Computed values

harmonic transition-state theory on RPBE//rev-vdW-DF2 predicts that the reaction Sc(Me-amd)3* → Sc(CH3NC(CH3)NCH2)(Me-amd)2* + H* on Sc/Si-terminated ScSi(010) (axes c < a < b) (Me-amd: N,N'-dimethylacetamidinate) has a log10(k$_f$/s⁻¹) at 200 °C of 3.2, a log10(k$_f$/s⁻¹) at 300 °C of 5.0, a log10(k$_f$/s⁻¹) at 400 °C of 6.3, a common logarithm of the rate constant of the back reaction in s⁻¹ per site, at 300 °C and unit coverages of 3.6 and a log10 of the fraction of gas-phase collisions with the surface that lead to reaction at 300 °C of -11.2.

HSE06-D3(BJ)//r2SCAN+rVV10 with a ωB97M-V cluster correction gives the reaction Zn-O-H* + AlMe3 → Zn-O-AlMe2* + CH4 (next cycle's ligand exchange; following O-H* + ZnMe2 → O-ZnMe* + CH4 and then O-ZnMe* + H2O → O-Zn(OH)* + CH4; the grafted Zn is bonded to one O and one OH of the surface) on α-cristobalite SiO2(101) with 4.9 single silanols per nm² (1.63 nm² cell) (remark: not checked against measurements; includes a rearrangement after desorption) a ΔE for desorption of the volatile product of -0.09 eV.

r2SCAN predicts that a Ga atom (bonded to 4 O; 3.21 Å from the defect) at an O vacancy holding one H (charge +1; as H on metal; the missing O was bonded to 2 In, 1 Ga and 1 Zn; nearest metals Ga at 1.7 Å, In at 2.2 Å, In at 2.5 Å, Zn at 2.5 Å and Ga at 3.2 Å) in amorphous indium gallium zinc oxide with an atomic ratio of In:Ga:Zn = 2:1:3 (remark: not checked against measurements; a learned potential made the glass; without the cell's charged background, about 0.2 eV higher per unit of positive charge; with the core hole its sign may differ) has an initial-state ΔBE(Ga 1s) vs. the Ga mean in the defect-free film of 0.34 eV and an initial-state contribution to the Ga 1s binding energy shift, referenced to the same atom with no defect present of 0.15 eV.

r2SCAN on HSE06 geometries predicts that Au on Al's site in wurtzite AlN [P63mc] (charge +2, spin 1, about C3v symmetry, nucleus: N with 3 Al at 1.96 Å and 1 Au at 2.07 Å, 3.21 Å from the atom with the most spin) (remark: in a test radical the isotropic part was over 25% off the all-electron value) has an a$_{iso}$(¹⁴N) of 1.85 MHz and a ¹⁴N dipolar HFCC A$_{dip}$ (A∥ = A$_{iso}$ + 2A_dip) of -1.20 MHz.

r2SCAN predicts that polar orthorhombic (Pca21) Hf0.5Zr0.5O2 with Al on 3.12% of the cation sites and H on 1.56% of the anion sites (stress-free, one quasi-random Zr16Hf15AlO63H cell) (remark: not checked against measurements) has an a lattice parameter of 5.265 angstrom, a cell parameter b of 5.037 angstrom and a unit-cell edge c of 5.061 angstrom.

ωB97M-V//r2SCAN+rVV10 with a CCSD(T) cluster correction gives the reaction Ge-H* + BCl3 → Ge-Cl* + BHCl2 (ligand's swap with surface hydrogen) on Ge(100)-2×1 with both atoms of every dimer capped by a single H (lateral cell area of 1.28 nm²) (remark: not checked against measurements) an activation energy with respect to the adsorbed reactant of 0.54 eV, a transition-state energy relative to the separated reactants of 0.30 eV, an E$_b$,rev referenced to the adsorbed products of 0.69 eV and an effective energy barrier including the desorption step (largest climb from any state to any later state) of 0.54 eV.

DD-r2SCAN predicts that a Pt$_{Si}$ center in β-CSi (lowest-energy structure taken separately for each charge) (remark: the spin is unsure; not checked against measurements) has a defect relaxation volume for q = 0 of 6.7 Å3, a minimum dE_f/dε over defect orientations for biaxial tensile strain in the (001) plane, charge state 0 of -209 meV/%, a (dE_f/dε_∥)_max over orientations, (001) biaxial strain, tension positive, q = 0 of -95 meV/%, a strain sensitivity of the defect formation energy under [110] uniaxial tensile stress, signed minimum over orientations (q = 0) of -111 meV/% and a rate of change of the formation energy with uniaxial-stress tensile strain along [110], q = 0, highest value over orientations of -50 meV/%.

PBEsol on HSE06 geometries gives a Tc$_{Ti}$ center in rutile (O$_2$Ti) (charge -1, spin 1, about D2h symmetry, nucleus: Ti with 6 O at 1.86 to 2.05 Å, 2.84 Å from the atom with the most spin, mean of 2 alike) (remark: not checked against measurements) an e²qQ/h of ⁴⁷Ti of 17.3 MHz.

harmonic transition-state theory on r2SCAN+rVV10//rev-vdW-DF2 gives the reaction Al(CH3)2(Cp)* → Al(CH3)2* + (Cp)* on Al-terminated Ni2Al3(10-11) (remark: the same calculation in rev-vdW-DF2 missed its lab check on barriers; an adsorbate's ring lies on the surface, and has nearly left its metal) a log10(k$_f$/s⁻¹) at 200 °C of 12.9, a log10(k$_f$/s⁻¹) at 300 °C of 13.1 and a log10(k$_f$/s⁻¹) at 400 °C of 13.1.

PBEsol predicts that the band of the antisymmetric Ti-Cl stretch of Cl bonded to Hf and Ti (mixed with the antisymmetric Hf-O stretch of OH bonded to two Hf; one mode per cell) at the reacting site after the step O-H* + TiCl4 → O-TiCl3* + HCl on hydroxylated m-HfO$_2$($\bar{1}$11) surface (OH coverage: 2.3 nm⁻² terminal, 2.3 nm⁻² bridging) (A$_{cell}$ = 1.3 nm²) (remark: not checked against measurements; the product may have lower forms; less sure, as it couples to atoms that were held) has a surface-normal component of the infrared intensity per cell of 0.1 km/mol.

PBE0-D3(BJ)/SMD//B3LYP-D4 gives the aqueous cleavage of the Si-N bond of SiF3-NHSiH3 (a cluster model of silicon nitride) by OH⁻ (6 further explicit waters, etchant at 1 mol/L, associative path) (remark: this method missed its lab check) a ΔG$_{RC}$ relative to isolated reactants (T = 25 °C) of 7.0 kJ mol⁻¹, a ΔG‡(TS1) vs. separated reactants (Si–O formation + H transfer, 25 °C) of 32.4 kJ mol⁻¹, a relative free energy ΔG of the adduct IM1 at 25 °C (separated reactants taken as zero) of -69.3 kJ mol⁻¹, a free energy of the second transition state (formation of the Si–O bond) relative to the isolated reactants at 25 °C of -12.2 kJ mol⁻¹, a ΔG of the second intermediate vs. separated reactants (adduct, 25 °C) of -18.5 kJ mol⁻¹ and a relative free energy of TS3 (2 H transfers, 25 °C, isolated reactants = 0) of -10.6 kJ mol⁻¹.

r2SCAN on r2SCAN+rVV10 geometries predicts that a surface Ta atom (bonded to 10 Ta, and to 2 C and W of the adsorbate; level with the adsorbate-free surface's top heavy atom; one of 2 alike) beside the adsorbed product of the step W(CO)5* → W(CO)4* + CO* (earlier: W(CO)6 dissociates at its bond to CO) on clean Ta(110) (adsorption density 0.81 nm⁻²) (remark: the product may have lower forms) has a Bader charge on Ta in the ground state of 0.66 e, a q$_{Bader}$(Ta) with the core hole (hole charge included) of -0.12 e and a max–min spread in initial-state Ta 4f7/2 chemical shifts among like atoms of 0.34 eV.

G0W0@ωB97X-D3(BJ)//ωB97X-D3(BJ) predicts that gaseous Te(NEt2)(OH) (name: (diethylamido)(hydroxo)tellurium) (remark: not checked against measurements) has a binding energy of occupied level 20, counted from the highest, with levels of like energy grouped of 27.8 eV and a binding energy of occupied level 21, counted from the highest, with levels of like energy grouped of 30.3 eV.

PBEsol on HSE06 geometries predicts that Li on Ga's site next to N on O's site in β-Ga2O3 [C2/m] (charge +2, spin 1/2, on the Ga site with 4 O at a mean 1.84 Å and the O site with 3 Ga at a mean 1.87 Å, about C1 symmetry, nucleus: N with 2 O at 1.33 to 1.34 Å, 1 Ga at 2.06 Å and 1 Li at 2.15 Å, part of the defect and with the most spin) has an a$_{iso}$(¹⁴N) of 26.8 MHz, a ¹⁴N dipolar HFCC A$_{dip}$ (A∥ = A$_{iso}$ + 2A_dip) of 29.9 MHz, a C$_Q$(¹⁴N) of 4.38 MHz and a spin density integrated over the atom's Voronoi cell of 0.498 electrons.

B2GP-PLYP-D3(BJ)//ωB97X-D3(BJ) predicts that the gas-phase ion-pair formation e⁻ + AlCl2(iPr-amd) → AlCl2⁻ + iPr-amd⁺ (rearranged) + e⁻ (iPr-amd: N,N'-diisopropylacetamidinato) (remark: not checked against measurements) has a thermodynamic energy threshold E$_{thr}$ at 0 K of 8.72 eV.

RPBE//rev-vdW-DF2 gives the reaction cyclo[CCHCHCHCH]* → CHCHCHCHC* on Si-terminated hexagonal MoSi2(10-11) (remark: not checked against measurements) an energy of reaction with all species adsorbed separately of -0.23 eV.

rev-vdW-DF2 on r2SCAN+rVV10 geometries gives the reaction Zn-O + HCl → Zn-Cl + H-O of one molecule with one Zn-O bond in non-crystalline InGaZnO$_4$ (lowest obtained in a survey of bonds of the same type) (remark: the same calculation in r2SCAN+rVV10 missed its lab check on reaction energies; a learned potential made the glass; the search is unsure in glasses with a metal; the attacked bond doesn't fully break) a net reaction energy E$_{rxn}$ (reference: molecule in vacuum and empty glass matrix, negative values favorable) of -0.83 eV.

G0W0@ωB97X-D3(BJ)//ωB97X-D3(BJ) predicts that gaseous MnCp(C2H4)(CO)2 (name: dicarbonyl(cyclopentadienyl)(ethylene)manganese) (remark: not checked against measurements) has a binding energy of occupied level 1, counted from the highest, with levels of like energy grouped of 7.6 eV, a binding energy of occupied level 2, counted from the highest, with levels of like energy grouped of 7.7 eV, a binding energy of occupied level 3, counted from the highest, with levels of like energy grouped of 9.5 eV, a binding energy of occupied level 4, counted from the highest, with levels of like energy grouped of 10.3 eV, a binding energy of occupied level 5, counted from the highest, with levels of like energy grouped of 12.6 eV and a binding energy of occupied level 6, counted from the highest, with levels of like energy grouped of 12.9 eV.

r2SCAN+rVV10 predicts that a C atom (bonded to H and 2 C, and to Ru of the surface; C-C 1.45 to 1.53 Å, C-surface Ru 2.18 Å; one of 2 alike) of intact adsorbed CpH on Ru(0001), with a quarter layer of O in hcp hollows (2×2) (coverage 0.99 per nm²) (remark: a bond of the surface opens) has a bond length d(C-H) of 1.09 angstrom and a height h above the top non-H atom of the adsorbate-free slab of 1.0 angstrom.

ωB97X-D3(BJ) gives the post-reaction complex of the ligand exchange MoOCl$_4$ + Ga(CH$_3$)$_3$ → MoO(CH$_3$)Cl$_3$ + Ga(CH$_3$)$_2$Cl in the gas phase (total electron spin 0) a relative entropy at 298 K and 1 bar (vs. separated reactants) of -175.3 J/(mol K), a d(Cl–Ga) of the additional bond between the reactants of 2.40 angstrom, a Mayer bond order (MBO) of the additional Cl–Ga bond linking the reactants of 0.45 and a sum of Hirshfeld atomic charges Σq over the fragment from reactant 1 of -0.07 e.

PBEsol on HSE06 geometries predicts that the Bi$_{Si}$-Se$_{Si}$ complex in Si (charge 0, spin 1/2, about C3v symmetry, nucleus: Si with 4 Si at 2.36 Å, 3.66 Å from the atom with the most spin, mean of 6 alike) (remark: probably depends on the cell's size) has a spin density integrated over the atom's Voronoi cell of 0.012 electrons.

harmonic transition-state theory on optB88-vdW//rev-vdW-DF2 predicts that the MoF5 + SiI3 → MoF4 + SiFI3 reaction with all species adsorbed on Si-terminated Mo5Si3(110) (remark: the same calculation in rev-vdW-DF2 missed its lab check on barriers) has a log10 of the forward rate constant in s⁻¹ at 200 °C, per site at unit coverages of 3.9, a log10 of the forward rate constant in s⁻¹ at 300 °C, per site at unit coverages of 5.6 and a log10 of the forward rate constant in s⁻¹ at 400 °C, per site at unit coverages of 6.8.

r2SCAN gives monoclinic (P21/c) HfO2 with La on 12.5% of the cation sites and compensating vacancies on 3.12% of the O sites (clamped to the polar phase's (001) plane at -2% biaxial strain, in its own lowest orientation, one quasi-random Hf28La4O62 cell) (remark: not checked against measurements; the polar phase is strongly distorted) a relative energy with respect to the ferroelectric Pca2_1 film of -2.2 meV per formula unit.

HSE06 gives interstitial gallium near the interface between amorphous Al$_2$O$_3$ and the underlying amorphous InGaZn$_4$O$_7$ (4.7 Å into the amorphous Al2O3 from interface 1, bonded to 5 O at charge +3, bonded to 1 Al + 2 O at charge +1) (remark: one site in one model; one charge is only metastable; not converged with the cell's size; this method missed its lab check; includes rebonding) an offset ΔQ of the potential energy minima in the configuration coordinate diagram, +3/+1 of 20.9 amu^½ Å.

HSE06 gives the Al$_{Zr}$-H$_{i}$ complex in ordered Hf$_{0.5}$Zr$_{0.5}$O$_2$ [Pc] (polar orthorhombic phase, Hf and Zr in alternate (001) planes, charge +1, spin 1/2, about C1 symmetry, nucleus: H with 1 O at 0.98 Å and 1 Hf at 2.46 Å, part of the defect, 3.36 Å from the atom with the most spin) (remark: a lower, rearranged state exists) a weakest principal component of the ¹H hyperfine interaction of -0.33 MHz, a middle principal ¹H HFC value by magnitude of -2.82 MHz and a ¹H principal hyperfine coupling constant (largest in magnitude) of 3.91 MHz.

r2SCAN+rVV10 gives S_1 on clean TiC(100) (remark: this method missed its lab check on barriers) a lowest hopping diffusion barrier of 0.822 eV.

r2SCAN gives an O atom (bonded to 3 Ga; 3.08 Å from the defect) at an O vacancy (charge +2; the missing O was bonded to 4 Ga; nearest metals Ga at 2.2 Å, Ga at 2.3 Å, Ga at 3.1 Å, Ga at 3.1 Å and Ga at 3.1 Å) in amorphous In-Ga oxide (In:Ga = 1:5) (remark: such values missed their lab check; a learned potential made the glass; includes a lasting rearrangement of the glass) an electric quadrupole coupling constant C_Q of the O-17 nucleus of 5.54 MHz and an EFG asymmetry parameter η of 0.16.

HSE06 on r2SCAN geometries gives Ga-site Cu at an a+c mixed threading dislocation (TMD) in GaN [P6$_3$mc] (slip vector 1/3⟨11-23⟩, slip plane (1$\bar{1}$00), line sense [0001], minimum-energy core found, single defect in a cell 10.4 Å long along the line) (remark: the same calculation in r2SCAN missed its lab check in Si; may not be converged with the cell's size) a binding energy to the dislocation in charge state -1 (positive = attractive) of 1.96 eV, a binding energy to the dislocation in charge state 0 (positive = attractive) of 2.35 eV and a binding energy to the dislocation in charge state -2 (positive = attractive) of 2.16 eV.

rev-vdW-DF2 gives the reaction Ni(Me-amd)2* → Ni(Me-amd)* + Me-amd* on Ni/Si-terminated NiSi(111) precovered with 7.8 Ni per nm² (1.54 nm² cell, Me-amd: N,N'-dimethylacetamidinate) (remark: this method missed its lab check on clean surfaces' barriers; the saddle has no imaginary mode on a rigid slab) a TS energy vs. gas-phase reactant of -4.28 eV and a ΔE$_{TS}$ relative to the clean surface (gas-phase reference for both) of 0.39 eV.

HSE06 gives Hf on Si's site next to Mg on Si's site in beta-Si3N4 [P63/m] (charge -1, spin 1/2, about Cs symmetry, nucleus: Si with 4 N at 1.64 to 1.77 Å, 3.43 Å from the atom with the most spin, mean of 2 alike) a spin density integrated over the atom's Voronoi cell of 0.000 electrons, a p-projected spin magnetization within the atom's PAW sphere of -0.001 electrons and a N$_d$↑ − N$_d$↓ in the atom's PAW sphere of 0.001 electrons.

r2SCAN+rVV10 predicts that the reaction Hf-O + H2 → Hf-H + H-O of one molecule with one Hf-O bond in non-crystalline Hf$_2$Si$_2$O$_5$N$_2$ (at one 2.17 Å bond picked as typical, with the attacked Hf bonded to 6 O and 1 N, and the leaving O to 1 Si and 2 Hf at angles of 98° and 121° to the bond, in the product) (remark: a learned potential made the glass; other bonds change too; the attacked bond doesn't fully break) has a distance between the attacked Hf and the leaving O of 2.33 angstrom, a Hf–H attack distance (target atom to the attacking atom of the molecule) of 2.05 angstrom, a distance of the transferred hydrogen from the incoming molecule's attacking hydrogen of 1.98 angstrom and a r(leaving O···transferred H) of 0.99 angstrom.

RPBE//r2SCAN+rVV10 predicts that the reaction La(HCOO)2* + Cl* → La vacancy + LaCl(HCOO)2(g) at a top La atom (originally bonded to 8 Cl) on LaCl$_3$(10$\bar{1}$0) surface (A = 1.96 nm² per surface cell) (remark: not checked against measurements) has an energy to desorb the etch product of 2.10 eV.